When ordered Mg₀.₅Hg₀.₅S (Pmmn) (fixed MgCdS₂ cell) is calculated with DFT-PBEsol, the density of states within about 0.2 eV of the Fermi energy is 0.103 states/eV per atom.

We ran TM on PtCu₂ (Fm3̄m) and found that its density of states within about 0.2 eV of the Fermi energy is 0.397 states/eV per atom and its mean magnitude of the group velocity on the Fermi surface is 3.451 10⁵ m/s.

When TiTaNbIr (F4̄3m) is calculated with MS1, the density of states within about 0.2 eV of the Fermi energy is 0.749 states/eV per atom and the mean magnitude of the group velocity on the Fermi surface is 3.711 10⁵ m/s.

When HfZrAuAg (P4mm) is calculated with hybrid DFT (HSE06), the density of states within about 0.2 eV of the Fermi energy is 0.430 states/eV per atom and the mean magnitude of the group velocity on the Fermi surface is 5.352 10⁵ m/s.

When SrMn₂Bi₂ (I4/mmm) (at 0.5 GPa) is calculated with SOGGA, the density of states within about 0.2 eV of the Fermi energy is 0.205 states/eV per atom and the largest local magnetic moment (spin contribution) is 3.619 μB.

We ran DFT-PBEsol on TiNbC (R-3m) and found that its density of states within about 0.2 eV of the Fermi energy is 0.650 states/eV per atom, its direction-averaged Drude plasma frequency is 3.542 eV, its in-plane Drude plasma frequency is 3.811 eV, its unscreened plasma frequency along c is 2.933 eV, its (ρλ)_avg over directions is 13.95 10⁻¹⁶ Ω m² and its ab-plane ρ × λ is 12.31 10⁻¹⁶ Ω m².

We ran DFT-PBEsol on AgNiSn (P4/nmm) and found that its density of states within about 0.2 eV of the Fermi energy is 0.594 states/eV per atom, its direction-averaged Drude plasma frequency is 5.632 eV, its in-plane Drude plasma frequency is 5.961 eV, its unscreened plasma frequency along c is 4.911 eV, its (ρλ)_avg over directions is 9.596 10⁻¹⁶ Ω m² and its ab-plane ρ × λ is 8.512 10⁻¹⁶ Ω m².

We ran rVV10+U on PtO₂F (C222₁) and found that its density of states within about 0.2 eV of the Fermi energy is 0.739 states/eV per atom.

We ran DFT (r2SCAN) on SrYAl₄ (F4̄3m) ((110)-plane biaxial strain: +0.5%) and found that its density of states within about 0.2 eV of the Fermi energy is 0.542 states/eV per atom, its E(ε) − E(0) is 0.499 meV atom⁻¹ and its mean in-plane normal stress in the tension-positive convention is 0.717 GPa.

When Y2NiCuC (P4/mmm) is calculated with optB86b-vdW, the density of states within about 0.2 eV of the Fermi energy is 0.623 states/eV per atom.

When BaPdSnSi2 (I4mm) (+1.5% shear strain between [001] and [110]) is calculated with DFT-PBEsol, the density of states within about 0.2 eV of the Fermi energy is 0.352 states/eV per atom, the E(ε) − E(0) is 0.742 meV atom⁻¹ and the tangential stress is 0.718 GPa.

When Zr3Mo (Immm) is calculated with r2SCAN+SOC, the density of states within about 0.2 eV of the Fermi energy is 0.968 states/eV per atom and the mean magnitude of the group velocity on the Fermi surface is 3.779 10⁵ m/s.

We ran SOGGA on W2Ru5Ir (Amm2) and found that its density of states within about 0.2 eV of the Fermi energy is 0.860 states/eV per atom.

We ran hybrid DFT (HSE06) on TaNi4 (I4/m) and found that its density of states within about 0.2 eV of the Fermi energy is 0.619 states/eV per atom, its G_VRH is 79.39 GPa, its Young's modulus E in the Hill approximation is 213.7 GPa, its single-crystal elastic constant C11 is 318.8 GPa, its single-crystal elastic constant C12 is 167.8 GPa and its single-crystal elastic constant C13 is 201.1 GPa.

When AlB (R-3m) is calculated with WC, the density of states within about 0.2 eV of the Fermi energy is 0.194 states/eV per atom and the mean magnitude of the group velocity on the Fermi surface is 12.98 10⁵ m/s.

We ran DFT-PBEsol on BaPd2Sn2 (C2/m) (+2.4% uniaxial strain along [100]) and found that its density of states within about 0.2 eV of the Fermi energy is 0.543 states/eV per atom, its E(ε) − E(0) is 1.985 meV atom⁻¹ and its uniaxial stress (+ tensile, − compressive) is 1.188 GPa.

We ran DFT-PBEsol on Ta₂CO (P4/mmm) and found that its density of states within about 0.2 eV of the Fermi energy is 0.472 states/eV per atom and its mean magnitude of the group velocity on the Fermi surface is 6.379 10⁵ m/s.

We ran hybrid DFT (HSE06) on Y₃Pd₂Ga (P4/mmm) and found that its density of states within about 0.2 eV of the Fermi energy is 0.449 states/eV per atom.

When TiNbMoPt (F-43m) is calculated with DFT-PBEsol, the density of states within about 0.2 eV of the Fermi energy is 0.948 states/eV per atom, the mean magnitude of the group velocity on the Fermi surface is 3.337 10⁵ m/s, the G_VRH is 81.43 GPa, the Young's modulus E in the Hill approximation is 217.8 GPa, the single-crystal elastic constant C11 is 320.4 GPa and the single-crystal elastic constant C12 is 175.1 GPa.

When Au7Rh (Fm-3m) is calculated with hybrid DFT (HSE06), the density of states within about 0.2 eV of the Fermi energy is 0.430 states/eV per atom.

When PbSi₃Ge₄ (R3m) is calculated with LAK, the density of states within about 0.2 eV of the Fermi energy is 0.098 states/eV per atom.

When ScZrLiZn (P4mm) is calculated with hybrid DFT (HSE06), the density of states within about 0.2 eV of the Fermi energy is 0.545 states/eV per atom and the mean magnitude of the group velocity on the Fermi surface is 1.907 10⁵ m/s.

We ran AM05 on Zr₂AgZn₆ (P6/mmm) and found that its density of states within about 0.2 eV of the Fermi energy is 0.588 states/eV per atom.

We ran LDA (VWN) on Lu2ZrIn (P4/mmm) (on the lattice of Sc2ZrIn) and found that its density of states within about 0.2 eV of the Fermi energy is 0.970 states/eV per atom.